Computed values

gallium nitride (GaN), rhenium dopant on a gallium site (ReGa), 4.17% Re
functional: DFT-r2SCAN
lattice constant a: 3.196 Å
lattice constant c: 5.186 Å
mean distance from the doped site to its 4 nearest neighbours: 2.027 Å
change in volume per atom: 0.883 %

CrMoV2 (Fm-3m, #225), neutral antisite vanadium on the molybdenum sublattice, 32-atom cell
functional: DFT-PBEsol
density of states within about 0.4 eV of the Fermi level: 1.021 states/eV per atom

ScCuOS (P4/nmm), (100) surface, 3.6 Å film
functional: DFT-r2SCAN
electron affinity: 3.12 eV

ZnMoZrHf (P4mm, #99), (1 1 0) surface plane, 9.5 Å film
functional: MACE-MPA-0 (machine-learned potential)
surface energy: 1.81 J/m²